Computed values

gas-phase reaction Ru(C2H5)Cp(CO)2 + SiH(OSiH3)3 → RuH(C2H5)(CO)2 + Si(OSiH3)3(cyclo[CHCHCHCHCH]), second reactant: a molecular model of a hydride; surface modeled: silica
functional: ωB97X-V
newly formed Ru–H bond distance in product 1: 1.54 Å
BO_Mayer(Ru–H) of the new bond in product 1: 0.92
Hirshfeld charge q(Ru) in the first product: 0.28 e